According to r2SCAN+rVV10, the reaction Si-OH + H2S → Si-SH + H2O of one molecule with one Si-OH bond in OH-containing amorphous SiO$_{2}$ (OH/Si molar ratio 1/6, cell composition Si$_{36}$O$_{75}$H$_{6}$) (at one 1.62 Å bond picked as typical, with the attacked Si bonded to 4 O, and the leaving O to 1 H and 1 Si at an angle of 114° to the bond, in the product) (remark: the glass is a bond-switching model) has a Si–S distance (attacked atom to the molecule's S) of 2.11 Å.